Computed values

HSE06 gives Hg on Sn's site in rutile SnO2 (P42/mnm) (charge 0, spin 1, about D2h symmetry, nucleus: Sn with 6 O at 2.05 to 2.07 Å, 3.75 Å from the atom with the most spin, mean of 4 alike) (remark: the isotropic part lacks core polarization) an isotropic component of the tin-119 hyperfine tensor of 53.3 MHz and an A_dip(¹¹⁹Sn) (A∥ = A_iso + 2A_dip) of -1.57 MHz.